First-principles data

Crystal & Symmetry & Case & Functional & Remark & γ$_{surf}$ [J/m2] \\
\hline
Hf$_3$CN & Fddd, orthorhombic & (0 1 3) slab & DFT (r2SCAN) & - & 1.93 \\
HgAgBa$_4$GeSb & R3m, rhombohedral & (01$\bar{1}$5) slab & DFT (r2SCAN) & - & 0.51 \\
VO$_2$F (vanadium dioxide fluoride) & Cc, monoclinic & (0 1 0) slab & DFT (r2SCAN) & - & 0.30 \\
SnZnRu$_4$V$_2$ & P4/mmm, tetragonal & (1 1 2) slab & DFT (r2SCAN) & - & 2.31 \\
VTiZnLiN$_4$ & Pc, monoclinic & (1 1 $\bar{1}$) slab & DFT (r2SCAN) & - & 1.30 \\
Ti$_4$ScC$_4$O & P4$_2$/m, tetragonal & (1 3 0) slab & DFT (r2SCAN) & - & 1.77 \\
CdI & R-3m & (0001) surface & r2SCAN+rVV10 & - & 0.10 \\
Ag$_2$CaS$_2$ & P$\bar{3}$m1, trigonal & (01$\bar{1}$1) slab & DFT (r2SCAN) & - & 0.39 \\
Hf$_4$CoBaK$_3$O$_{12}$ & P3m1, trigonal & (11$\bar{2}$0) slab & r2SCAN+rVV10 & - & 1.26 \\
Os$_3$CoTa$_3$TiSb$_4$ & R3m, rhombohedral & (12$\bar{3}$2) slab, no spin & DFT (r2SCAN) & may be polar & 2.24 \\
Zr3NbN4 & C2/m & (101) surface & DFT (r2SCAN) & - & 1.52 \\
FeCoSi2 & P21 & (101) surface & DFT (r2SCAN) & - & 2.23 \\
TlCs$_2$As$_3$P$_4$ & Cmc2$_1$, orthorhombic & (0 1 0) slab & r2SCAN+rVV10 & - & 0.22 \\
CaSiN$_2$ (calcium silicon nitride) & I$\bar{4}$2d, tetragonal & (1 0 2) slab & DFT (r2SCAN) & - & 1.90 \\
IrNiTa & Pnma, orthorhombic & (2 1 0) slab, no spin & DFT (r2SCAN) & - & 2.53 \\
half-Heusler CoHfSb & - & (2 1 0) slab, no spin & DFT (r2SCAN) & may be polar & 2.15 \\
Ir$_8$Fe & I4/mmm, tetragonal & (4 1 1) slab & DFT (r2SCAN) & - & 2.75 \\
ordered Cd$_{0.375}$Zn$_{0.625}$Br$_2$ & C2, monoclinic & (1 1 0) slab & r2SCAN+rVV10 & may be polar & 0.37 \\
ordered Ta$_{1.25}$Nb$_{0.75}$O$_3$ & R$\bar{3}$, rhombohedral & (01$\bar{1}$2) slab & DFT (r2SCAN) & - & 1.06 \\
K$_2$CsP & P6$_3$mc, hexagonal & (0001) slab, another cut & r2SCAN+rVV10 & may be polar & 0.38 \\
Sn4GePI & I-4 & (310) surface & DFT (r2SCAN) & - & 0.33 \\
NbTlI$_3$Br$_2$Cl & P1, triclinic & (1 0 $\bar{1}$) slab & r2SCAN+rVV10 & - & 0.17 \\
Mo$_3$Zn$_2$O$_8$ & P6$_3$mc, hexagonal & (10$\bar{1}$3) slab & r2SCAN+U & may be polar & 1.30 \\
Pt$_7$Mn$_5$ & Pmmm, orthorhombic & (1 1 0) slab & DFT (r2SCAN) & - & 1.95 \\